Simulation summary

| Compound | Symmetry | Functional | Result |
|---|---|---|---|
| rhombohedral Na6Pb3P4S16 | No. 160 | r²SCAN | STH level depth 1.05 eV; stabilisation energy of the self-trapped hole relative to the delocalised hole 0.25 eV |
| orthorhombic NaScP2S6 | No. 43 | r²SCAN | STH level depth 0.67 eV; stabilisation energy of the self-trapped hole relative to the delocalised hole 0.23 eV |
| TeS4O14 | P21/c | r²SCAN+rVV10 | STH level depth 3.10 eV; stabilisation energy of the self-trapped hole relative to the delocalised hole 1.389 eV |
| orthorhombic barium selenate | No. 62 | r²SCAN+rVV10 | STH level depth 2.72 eV; stabilisation energy of the self-trapped hole relative to the delocalised hole 0.902 eV |
| rhombohedral lead metagermanate | No. 148 | r²SCAN | STH level depth 1.29 eV; stabilisation energy of the self-trapped hole relative to the delocalised hole 0.41 eV |
| wolframite-type scandium niobate | - | r²SCAN | STH level depth 1.66 eV; stabilisation energy of the self-trapped hole relative to the delocalised hole 0.571 eV |
| triclinic Bi4Ta2O11 | No. 2 | r²SCAN | STH level depth 1.38 eV; stabilisation energy of the self-trapped hole relative to the delocalised hole 0.591 eV |
| Cu3Ta7O19 | P63/m | r²SCAN | STH level depth 0.74 eV; stabilisation energy of the self-trapped hole relative to the delocalised hole 0.26 eV |
| tetragonal Si2H2S3 | No. 114 | r²SCAN+rVV10 | STH level depth 0.79 eV; stabilisation energy of the self-trapped hole relative to the delocalised hole 0.13 eV |
| Bi3InO6 | R-3 | r²SCAN | STH level depth 1.16 eV; stabilisation energy of the self-trapped hole relative to the delocalised hole 0.47 eV |
| zircon-type ZrSiO4 | - | r²SCAN | STH level depth 1.27 eV; stabilisation energy of the self-trapped hole relative to the delocalised hole 0.324 eV |
| monoclinic potassium trimolybdate | No. 15 | r²SCAN | STH level depth 2.37 eV; stabilisation energy of the self-trapped hole relative to the delocalised hole 0.86 eV; depth of the self-trapped hole level on O 2.37 eV |
| monoclinic Al(SO4)(OH) | No. 15 | r²SCAN | STH level depth 2.79 eV; stabilisation energy of the self-trapped hole relative to the delocalised hole 1.131 eV |
| MgZr2O5 | Cmcm | r²SCAN | STH level depth 2.30 eV; stabilisation energy of the self-trapped hole relative to the delocalised hole 0.767 eV |
| HgC2NH8Br3 | P21/m | r²SCAN+rVV10 | STH level depth 2.52 eV; stabilisation energy of the self-trapped hole relative to the delocalised hole 0.98 eV |
| tetragonal strontium orthogermanate | No. 139 | r²SCAN | STH level depth 1.48 eV; stabilisation energy of the self-trapped hole relative to the delocalised hole 0.473 eV |
| monoclinic potassium hydrogen sulfide | No. 11 | r²SCAN+rVV10 | STH level depth 2.28 eV; stabilisation energy of the self-trapped hole relative to the delocalised hole 0.56 eV |
| monoclinic magnesium gallate | No. 14 | r²SCAN | STH level depth 2.25 eV; stabilisation energy of the self-trapped hole relative to the delocalised hole 0.957 eV |
| Zn2SiS4 | I-42m | r²SCAN | STH level depth 0.78 eV; stabilisation energy of the self-trapped hole relative to the delocalised hole 0.09 eV |
| monoclinic Mg3Si4O10(O2) | No. 9 | r²SCAN+rVV10 | STH level depth 3.32 eV; stabilisation energy of the self-trapped hole relative to the delocalised hole 1.703 eV |
| MgS | F-43m | r²SCAN+rVV10 | STH level depth 0.79 eV; stabilisation energy of the self-trapped hole relative to the delocalised hole 0.19 eV |
| monoclinic Pb2SiO6 | No. 15 | r²SCAN | STH level depth 1.20 eV; stabilisation energy of the self-trapped hole relative to the delocalised hole 0.483 eV |
| rhombohedral magnesium orthotellurate | No. 148 | r²SCAN | STH level depth 2.13 eV; stabilisation energy of the self-trapped hole relative to the delocalised hole 0.795 eV |
| triclinic Na6ZnZr3Si2O8(PO4)4 | No. 1 | r²SCAN+rVV10 | STH level depth 2.55 eV; stabilisation energy of the self-trapped hole relative to the delocalised hole 1.119 eV |